Computed values

When monoclinic HCuTlSO5 [P21/m] is calculated with GW (G₀W₀@r²SCAN) (remark: doubtful), the theoretical largest energy gap near the Fermi level is 4.454 eV. We ran r²SCAN on tetragonal Ni2Ir(0 0 1) [I4/mmm] (15.4 Å thick film) and found that its surface energy σ is 2.38 J/m^2. When monoclinic ordered GaP0.6As0.4(1 0 0) [C2] (17.5 Å thick film) is calculated with LDA, the ionization energy is 4.84 eV. When cubic Mg2C [Fm-3m] is calculated with r²SCAN (remark: doubtful), the hole eff. mass (directional harmonic avg.) is 0.377 m_e. We ran HSE03 on orthorhombic Ni5PdFe4(1 1 0) [Pmmm] (8.2 Å thick film) and found that its net spin moment is 1.68 μB/atom. When monoclinic ordered In0.75Ga0.25As0.5Sb0.5(1 0 0) [C2/m] (6.7 Å thick film) is calculated with r²SCAN, the density of states N(E) averaged over approximately EF ± 0.2 eV is 0.581 states/eV per atom. We ran SevenNet-0 (machine-learned potential) on neutral Zr on the Pd site (site 4 of 4) in tetragonal Pd9Zr2Ge [P4/mmm] (supercell size: 24 atoms, reference: pure elements) and found that its ΔEf is -0.49 eV. We ran r²SCAN on Pb substituting for In in monoclinic ordered In0.5Ga0.5S0.5Se0.5 [P2/m] (site fraction 1/8) (remark: doubtful: it includes the strain energy of another functional's geometry) and found that its substitutional energy is 1.67 eV.